Simulation summary

Formula & Method & Remark & Result \\
\hline
junction between Ga0.5625Al0.4375As and Hg0.1875Zn0.5Mg0.3125S grown on GaAs(110) & HSE06 + SOC & - & VBO (Ga0.5625Al0.4375As relative to Hg0.1875Zn0.5Mg0.3125S) 1.309 eV; computed bandgap of Ga0.5625Al0.4375As 1.921 eV; computed bandgap of Hg0.1875Zn0.5Mg0.3125S 2.602 eV \\
Zn0.625Cd0.375Se/AlAs on Hg0.375Mg0.625S(110) & HSE06 + SOC & - & VBO (Zn0.625Cd0.375Se relative to AlAs) -0.454 eV; computed bandgap of Zn0.625Cd0.375Se 1.849 eV; computed bandgap of AlAs 1.934 eV \\
InP0.3125Sb0.6875/InSb on In0.8125Ga0.1875Sb(001) & HSE06 + SOC & a layer has next to no gap & VBO (InP0.3125Sb0.6875 relative to InSb) -0.138 eV \\
junction between GaN and In0.125Al0.25Ga0.625N grown on In0.125Ga0.875N(0001) & HSE06 + SOC & this method failed a lab check: barrier for holes & VBO (GaN relative to In0.125Al0.25Ga0.625N) 0.127 eV \\
Ge/MgS0.9375Se0.0625 on Ge(110) & HSE06 + SOC & - & VBO (Ge relative to MgS0.9375Se0.0625) 3.151 eV; computed bandgap of Ge 0.716 eV; computed bandgap of MgS0.9375Se0.0625 4.342 eV \\
junction between Zn0.25Cd0.75S0.8125Se0.1875 and Al0.0625In0.9375P grown on InP(110) & HSE06 + SOC & - & VBO (Zn0.25Cd0.75S0.8125Se0.1875 relative to Al0.0625In0.9375P) -0.769 eV; computed bandgap of Zn0.25Cd0.75S0.8125Se0.1875 1.976 eV; computed bandgap of Al0.0625In0.9375P 1.468 eV \\
junction between SrSnO3 and Pb0.5Ba0.5SnO3 grown on PrScO3(001) & a dielectric-dependent hybrid + SOC & - & VBO (SrSnO3 relative to Pb0.5Ba0.5SnO3) -0.675 eV; computed bandgap of SrSnO3 4.331 eV; computed bandgap of Pb0.5Ba0.5SnO3 3.124 eV \\
junction between AlSb and CdTe0.375S0.625 grown on GaSb(110) & HSE06 + SOC & - & VBO (AlSb relative to CdTe0.375S0.625) 0.961 eV; computed bandgap of AlSb 1.433 eV; computed bandgap of CdTe0.375S0.625 1.285 eV \\
junction between InP0.5625As0.4375 and Hg0.3125Cd0.25Mg0.4375S0.75Se0.25 grown on InP(110) & HSE06 + SOC & - & VBO (InP0.5625As0.4375 relative to Hg0.3125Cd0.25Mg0.4375S0.75Se0.25) 1.118 eV; computed bandgap of InP0.5625As0.4375 0.919 eV; computed bandgap of Hg0.3125Cd0.25Mg0.4375S0.75Se0.25 1.964 eV \\
junction between Ga0.8125Al0.1875N and GaN grown on GaN(10−10) & HSE06 + SOC & this method failed a lab check: barrier for holes & VBO (Ga0.8125Al0.1875N relative to GaN) -0.096 eV \\
junction between BaTiO3 and Sr0.5Ca0.5Sn0.25Ti0.75O3 grown on BaTiO3(001) & a dielectric-dependent hybrid + SOC & - & VBO (BaTiO3 relative to Sr0.5Ca0.5Sn0.25Ti0.75O3) 0.331 eV; computed bandgap of BaTiO3 3.187 eV; computed bandgap of Sr0.5Ca0.5Sn0.25Ti0.75O3 3.889 eV \\
Al0.375Ga0.625N/In0.125Ga0.875N on GaN(0001) & HSE06 + SOC & this method failed a lab check: barrier for holes & VBO (Al0.375Ga0.625N relative to In0.125Ga0.875N) -0.364 eV \\
junction between PbSnO3 and LaScO3 grown on PbSnO3(001) & a dielectric-dependent hybrid + SOC & - & VBO (PbSnO3 relative to LaScO3) 0.671 eV; computed bandgap of PbSnO3 3.003 eV; computed bandgap of LaScO3 6.150 eV \\
Ge/Zn0.625Mg0.375S0.25Se0.75 on Ge(110) & HSE06 + SOC & - & VBO (Ge relative to Zn0.625Mg0.375S0.25Se0.75) 2.027 eV; computed bandgap of Ge 0.716 eV; computed bandgap of Zn0.625Mg0.375S0.25Se0.75 2.851 eV \\
junction between Ag0.5K0.5TaO3 and SrSnO3 grown on Ag0.5K0.5TaO3(001) & a dielectric-dependent hybrid + SOC & - & VBO (Ag0.5K0.5TaO3 relative to SrSnO3) 0.773 eV; computed bandgap of Ag0.5K0.5TaO3 3.584 eV; computed bandgap of SrSnO3 4.507 eV \\
junction between β-Ga1.5Al0.5O3 and β-Ga0.75Al1.25O3 grown on β-Al1.25In0.25Ga0.5O3(−201) & a dielectric-dependent hybrid + SOC & this method failed a lab check: barrier for holes & VBO (β-Ga1.5Al0.5O3 relative to β-Ga0.75Al1.25O3) 0.248 eV \\